formula  symmetry  theory  remark  photon energy at which the direct absorption coefficient reaches 1 μm⁻¹ [eV]  theoretical blueshift of the absorption onset from the bandgap [eV]  photon energy at which the direct absorption coefficient reaches 10 μm⁻¹ [eV]  absorption coefficient at 589 nm from direct transitions [per μm]  maximum theoretical PV efficiency for a 0.5-micrometer-thick absorber (direct absorption only) [%]
C16H17ClO4  P-1, #2  r2SCAN+rVV10 shifted to the HSE06 gap  -  4.50  0.00  4.59  0.00  0.0
CaAcReO6  P312, #149  r2SCAN shifted to the HSE06 gap  -  3.64  0.25  3.89  0.00  0.8
CsNaHfF6  P-31c  r2SCAN shifted to the HSE06 gap  -  9.28  0.31  9.93  0.00  0.0
K3Os(SO2)(CN)4·H2O  P-1, #2  r2SCAN+rVV10 shifted to the HSE06 gap  -  3.46  0.01  3.72  0.00  0.8
NaTbO2  I41/amd, #141  r2SCAN shifted to the HSE06 gap  4f levels left out  5.71  0.08  6.28  0.00  0.0
NiBr2  R-3m, #166  r2SCAN+U+rVV10 shifted to the HSE06 gap  -  3.75  0.33  3.99  0.00  0.6
K2InI3  Immm, #71  r2SCAN+rVV10 shifted to the HSE06 gap  -  3.28  0.05  3.31  0.00  2.4
NaYVO4F  C2/m, #12  r2SCAN shifted to the HSE06 gap  -  5.22  0.05  5.46  0.00  0.0
RbNa2In3Br6  C2/m, #12  r2SCAN+rVV10 shifted to the HSE06 gap  -  3.30  0.13  3.94  0.00  2.3
C16H16BLiO20  I-4  r2SCAN+rVV10 shifted to the HSE06 gap  -  5.51  0.05  6.41  0.00  0.0
C19H14O4  P-1, #2  r2SCAN+rVV10 shifted to the HSE06 gap  -  3.79  0.08  3.85  0.00  0.3
La5Y11O24  P1  r2SCAN shifted to the HSE06 gap  -  5.31  0.22  6.08  0.00  0.0
TiVO4  C2/m  r2SCAN+U shifted to the HSE06 gap  -  2.78  0.08  4.92  0.00  7.1
C7H13InO2  P-1, #2  r2SCAN+rVV10 shifted to the HSE06 gap  -  4.03  0.13  4.11  0.00  0.0
Cd2VO3(PO4)  Cm, #8  r2SCAN shifted to the HSE06 gap  -  4.58  0.16  4.70  0.00  0.0
C6H8Br2HgN2  P-1, #2  r2SCAN+rVV10 shifted to the HSE06 gap  -  3.97  0.15  4.29  0.00  0.0
CaGeBr4  C2, #5  r2SCAN+rVV10 shifted to the HSE06 gap  -  3.91  0.32  4.31  0.00  0.1
KAlVF6  Imma  r2SCAN+U shifted to the HSE06 gap  -  5.19  1.66  9.67  0.00  0.0
KBr·H2O  Pmma  r2SCAN+rVV10 shifted to the HSE06 gap  -  5.79  0.08  6.54  0.00  0.0
BP4S3Br3  P21/m, #11  r2SCAN+rVV10 shifted to the HSE06 gap  -  3.64  0.13  4.18  0.00  0.8
BaO  P63/mmc  r2SCAN shifted to the HSE06 gap  -  3.74  0.06  4.64  0.00  0.4
BaSrH2F6  C2/c, #15  r2SCAN shifted to the HSE06 gap  -  9.24  0.10  10.28  0.00  0.0
Tl2Co(SO4)2·6H2O  P21/c, #14  r2SCAN+U shifted to the HSE06 gap  -  6.05  1.01  6.63  0.00  0.0
hexagonal chlorapatite Ca5(PO4)3Cl  -  r2SCAN shifted to the HSE06 gap  -  7.75  0.59  8.28  0.00  0.0